Calculated properties

La3Y2Sn3 (P63/mcm), Sn-119 Mossbauer data | DFT (r2SCAN) | Sn isomer shift δ (vs. CaSnO3 or SnO2): 1.84 mm/s | tin quadrupole splitting Δ: -0.80 mm/s | EFG Vzz (Sn): 8.82 ×10²¹ V/m² | η of the EFG at Sn: 0.77
Sc2HfSb3 (I4/mmm) | r2SCAN+rVV10 | DOS at the Fermi level (SOC included): 0.33 per eV per atom
EuHgSnS4 (Ama2) | r2SCAN+rVV10 | total magnetic moment per atom: 0.00 μ_B/atom
Tl3BSe3 (P21/m) | r2SCAN+rVV10 | conduction-band density-of-states effective mass: 0.58 m_0 | CB effective density of states at room temperature: 1.1e+19 per cm³ | energy offset of the second conduction band from the first: 0.20 eV | hole effective mass mp*: 0.52 m_0 | mdh*: 0.92 m_0 | effective density of states in the valence band at room temperature: 2.2e+19 per cm³
CuSn2S4 (Fd-3m) | DFT (r2SCAN) | shortest Cu–S distance: 2.30 angstrom | shortest Sn–S distance: 2.64 angstrom
Sr4Ca4Mn7FeO24 (Cm) | hybrid DFT (HSE06) | calculated bandgap Eg for a single spin orientation: 2.17 eV
ScTiSb (P4/nmm) | DFT (r2SCAN) | EFG Vzz (Sc): -2.38 ×10²¹ V/m² | η of the EFG at Sc: 0.01 | unsigned quadrupole coupling constant (QCC) of Sc: 12.6 MHz | highest Sc NQR frequency: 2.71 MHz | EFG Vzz (Ti): 1.44 ×10²¹ V/m² | η of the EFG at Ti: 0.07
C2H6N4O (P21/c) | r2SCAN+rVV10 | splitting of the top two valence bands: 0.00 eV
TiRhPtZn (I-4m2) | DFT (r2SCAN) | EFG Vzz (Zn): -1.02 ×10²¹ V/m² | η of the EFG at Zn: 0.00 | unsigned quadrupole coupling constant (QCC) of Zn: 3.02 MHz | highest Zn NQR frequency: 0.905 MHz
BaPdIn3 (I4mm) | DFT (r2SCAN) | plasma energy: 4.96 eV | Fermi-surface rms average of vF: 7.24 ×10⁵ m/s | electrical resistivity times electron MFP: 15.1 ×10⁻¹⁶ Ω m² | smallest intraband plasma frequency: 4.35 eV | ħω_p (max): 5.24 eV | best-axis ρλ: 13.3 ×10⁻¹⁶ Ω m²
HfTi3N (Pmn21) | DFT (r2SCAN) | enthalpy of formation: -0.84 eV/atom
Ti2NbAuN (P4/mmm) | DFT (r2SCAN) | average Bader volume per Ti atom: 10.3 Å^3 | average Bader volume per Nb atom: 14.3 Å^3 | average Bader volume per Au atom: 26.6 Å^3 | average Bader volume per N atom: 10.7 Å^3
AgGa4Sn (C2/m) | DFT (r2SCAN) | DOS at the Fermi level (SOC included): 0.35 per eV per atom
BiGaWO6 (P-31c) | DFT (r2SCAN) | shortest W–O distance: 1.92 angstrom | shortest Ga–O distance: 1.97 angstrom | shortest Bi–O distance: 2.38 angstrom
2H-AgFeO2 (P63/mmc) | r2SCAN+U | maximum sphere-projected spin moment: 4.01 μB | stabilization energy of the best altermagnetic state over the best competing magnetic state: -7.2 meV per magnetic atom
InPO4·2H2O (P21/c) | DFT (r2SCAN) | EFG Vzz (In): -2.67 ×10²¹ V/m² | η of the EFG at In: 0.65 | unsigned quadrupole coupling constant (QCC) of In: 49.8 MHz | highest In NQR frequency: 8.00 MHz | EFG Vzz (P): -0.192 ×10²¹ V/m² | η of the EFG at P: 0.85
ErPd2Si (Pnma) | DFT (r2SCAN) | average Er Bader charge: 1.69 e | average Pd Bader charge: -0.88 e | average Si Bader charge: 0.07 e
SrRhIrO6 (P312) | DFT (r2SCAN) | magnitude of the Rh spin magnetic moment with spin-orbit coupling: 0.52 μB | magnitude of the Ir spin magnetic moment with spin-orbit coupling: 0.74 μB
Ca2Pd5Cu5 (Pmmm) | DFT (r2SCAN) | density of states at the Fermi level: 0.32 per eV per atom
Cs3HgH5 (I4/mcm) | r2SCAN shifted to the HSE06 gap | direct absorption onset at α = 1 μm⁻¹: 3.89 eV | calculated absorption onset energy minus bandgap: 0.19 eV | direct absorption onset at α = 10 μm⁻¹: 4.73 eV | linear absorption coefficient (direct transitions, 589 nm): 0.00 per μm | ideal solar conversion efficiency of a 0.5 micron thick PV cell without phonon-assisted absorption: 0.2 %
LaScAl (P4/nmm) | DFT (r2SCAN) | saturation magnetisation μ_0M_s: 0.13 T | spin polarization P at the Fermi energy: 18 %
Cs4Ca3Cl10 (I4/mmm) | r2SCAN + SOC | spin splitting of the valence band: 0.00 meV | linear spin-splitting coefficient for holes: 0.00 eV Å | CB spin splitting: 0.00 meV | spin-splitting parameter α of the conduction band: 0.00 eV Å
Rb2Tl2SnCl6 (C2/m) | r2SCAN+rVV10 shifted to the HSE06 gap | direct absorption onset at α = 1 μm⁻¹: 3.69 eV | calculated absorption onset energy minus bandgap: 0.12 eV | direct absorption onset at α = 10 μm⁻¹: 4.01 eV | linear absorption coefficient (direct transitions, 589 nm): 0.00 per μm | ideal solar conversion efficiency of a 0.5 micron thick PV cell without phonon-assisted absorption: 0.6 %
Li2CdGeBr6 (R3) | r2SCAN+rVV10 | shortest Li–Br distance: 2.67 angstrom | shortest Cd–Br distance: 2.72 angstrom | shortest Ge–Br distance: 2.76 angstrom